formula  space group  case  functional  result
YCl  -  sheet, +2.4% biaxial strain in its plane  PBEsol+SOC  density of states within about 0.2 eV of the Fermi level 1.786 states/eV per atom
MoGaAs  I4mm  biaxially strained by +1.6% in the (110) plane  PW91  density of states within about 0.2 eV of the Fermi level 0.236 states/eV per atom; mean Fermi velocity 3.566 10⁵ m/s
Al4AsSb3  Cmmm  at 6 GPa  DFT (PBE)  density of states within about 0.2 eV of the Fermi level 0.435 states/eV per atom
Nb2O3Se  P3m1  +3% biaxial strain in the (0001) plane  PBE+D3(BJ)  density of states within about 0.2 eV of the Fermi level 0.994 states/eV per atom; energy relative to the unstrained cell 30.72 meV/atom; mean in-plane stress, positive in tension 11.29 GPa